Calculated properties

r2SCAN+rVV10 gives ZrO₂ in the polar orthorhombic Pca2_1 structure with Gd replacing 12.5% and Ge replacing 6.25% of the cations, charge-balanced by vacancies on 3.12% of the O sites (stress-free, one quasi-random Zr26Gd4Ge2O62 cell, uniform polarization reversal through the tetragonal structure) (remark: not checked against measurements; the polar phase is strongly distorted; the tetragonal structure is distorted; the reversed state isn't stable) a barrier to the t-phase of 9.6 meV per formula unit.
ωB97M-V/SMD//B3LYP-D4 predicts that the first transition state in the aqueous cleavage of the Ti-N bond of Ti(NH2)3-NHTi(NH2)3 (a cluster model of a nitrogen-rich nitride of Ti) by HF with H3O⁺ (3 further explicit waters, etchant at 1 mol/L, its parts already together, a path on which the metal first binds the new group; at this point: Ti-F forms) has a Wiberg index of the scissile Ti–N bond to the leaving group of 0.52, an IAO charge on the central Ti atom of 1.42 e, a partial charge on the leaving nitrogen from intrinsic atomic orbital analysis of -0.94 e and a Ti-F Wiberg bond order (forming bond) of 0.04.
harmonic transition-state theory on optB88-vdW//rev-vdW-DF2 gives the reaction H2* → 2 H* on Mo/N-terminated β-Mo2N(001) (remark: the same calculation in rev-vdW-DF2 missed its lab check on barriers) a log10 of the forward rate constant in s⁻¹ at 200 °C of 12.2, a log10 of the forward rate constant in s⁻¹ at 300 °C of 12.4, a log10 of the forward rate constant in s⁻¹ at 400 °C of 12.5, a log10 of the reverse rate coefficient in s⁻¹ per surface site at 300 °C, for unit coverages of the reacting species of 8.8 and a log10 of the reaction probability per incident gas molecule at 300 °C of 0.0.
CCSD(T)//ωB97X-D3(BJ) predicts that the gas-phase dissociative ionization e⁻ + AlH2(OiPr) → AlH2 + OiPr⁺ (rearranged) + 2 e⁻ (remark: not checked against measurements) has a thermochemical threshold at 0 K of 10.76 eV.
HSE06 on r2SCAN geometries gives the prism-plane stacking fault with (112̄0) fault plane in GaAs (space group P6₃mc, hexagonal) (with a shift of 1/2[1-101], repeated every 30 Å) (remark: not checked against measurements; a shift away from the gap comes only from the repetition) a calculated narrowing of the energy gap Eg of 0.030 eV, a VBM shift relative to the perfect crystal of 0.032 eV and a conduction band offset relative to the perfect crystal (positive upward) of 0.002 eV.
transition-state theory on rev-vdW-DF2//r2SCAN+rVV10 (no better than guessing on published processes) gives the initial uptake of HfCl4 after the inhibitor pyrrole (100 Pa; a full layer wherever it stays) on clean W(110) vs. amorphous SiO₂ with 4.1 OH/nm² (precursor at 10 Pa) (remark: this method missed its lab check on sticking probabilities; first steps on ideal surfaces, not a film's selectivity; one patch of a glass that a learned potential made; the slab has a lower form; this approach missed its lab check on selectivity; uptake on SiO2 is rough; uptake on W(110) may be too low) a log10 of the W(110)/SiO₂ uptake rate ratio at 150 °C of -13.7, a log10 of the W(110)/SiO₂ uptake rate ratio at 250 °C of -11.7 and a log10 of the W(110)/SiO₂ uptake rate ratio at 350 °C of -10.0.
r2SCAN gives an In atom (bonded to 4 O; 3.40 Å from the defect) at an O vacancy holding two H (charge 0; as two H on metals; the missing O was bonded to 4 In and 1 Zn; nearest metals Zn at 1.7 Å, In at 2.4 Å, In at 2.6 Å, In at 2.7 Å and In at 2.7 Å) in indium zinc oxide (amorphous, 5 In per 1 Zn) (remark: such values missed their lab check, which had only other elements; a learned potential made the glass) a ¹¹⁵In C_Q of 318 MHz and an EFG asymmetry parameter η of 0.74.
PBE0-D3(BJ)//ωB97X-D3(BJ) gives dissociative electron attachment to gas-phase Sc(SH)₃ producing Sc(SH)₂⁻ and SH (remark: not checked against measurements) a thermochemical threshold at 0 K of 2.62 eV.